r2SCAN run on Nb3TiC2N2 (I4/mmm), Mo substituting for Nb (MoNb) (next to 2 C and 4 N), 1 in 12 finished: lattice constant a = 4.407 Å, lattice constant c = 8.790 Å, mean distance from the doped site to its 6 nearest neighbours = 2.225 Å, change in volume per atom = -0.414 %
r2SCAN run on (010)-oriented Cd2Cs2OSe2 surface (C2/m), 4.3 Å film finished: surface energy = 0.34 J/m²
MS-PBEl run on HfTaAg (P4/nmm), (101) surface, 12.8 Å film finished: density of states within about 0.2 eV of the Fermi level = 0.935 states/eV per atom
HSE06 run on NbZnLaBaO6 (P1), neutral O vacancy (VO) (site 5 of 6), 40-atom cell finished: largest shift of a host atom = 0.658 Å
HSE06 run on Bi2Zr6As (P31m), Hf substituting for Zr (HfZr) (11-fold site), 1 in 18 finished: substitution energy = 0.45 eV
r2SCAN run on Al5GaIn2N8 (Cm), neutral N vacancy (VN) (site 8 of 8), 32-atom cell finished: mean outward shift of the defect site's first shell of neighbours = -0.029 Å, largest shift of a host atom = 0.107 Å
rev-vdW-DF2 run on (10-10)-oriented Zn3Ir2Ti3 surface (P-62m), 12.0 Å film (remark: doubtful: it includes the strain energy of another functional's geometry) finished: surface energy = 2.42 J/m²
PBEsol run on Al6Ga9P3As11Te (P1) finished: calculated widest gap near the Fermi level = 1.040 eV, calculated gap between filled and empty levels = 0.000 eV
MGGAC run on (100)-oriented ZnPtIrZr surface (I-4m2), 4.1 Å film finished: work function = 4.15 eV
HSE06 run on (100)-oriented NiCoLaAs2 surface (I-4m2), 6.1 Å film finished: density of states within about 0.2 eV of the Fermi level = 0.263 states/eV per atom, spin polarisation near the Fermi level = 5.87 %, largest spin moment on one atom = 1.786 μB
EV93 run on CrRbCl3 (C2/c) (remark: not the ground state) finished: largest spin moment on one atom = 3.692 μB
PBEsol run on Hf6AlN (R-3), (11-20) surface, 4.1 Å film finished: surface energy = 2.12 J/m²
PET-OMAD-S (machine-learned potential) run on AlCa2GeAs (P-1), neutral Ca vacancy (VCa) (8-fold site), 30-atom cell, from the pure elements finished: formation energy = 2.87 eV
PBEsol run on ZnZr4N3 (P63/mmc), neutral interstitial Zn (Zn_i), 48-atom cell, from the pure elements finished: formation energy = -1.15 eV
HISS run on (100)-oriented CuRu4Nb3 surface (I4/mmm), 11.0 Å film finished: calculated band gap = 0.00 eV
MS0 run on PrTeCl (P4/nmm) finished: largest spin moment on one atom = 1.956 μB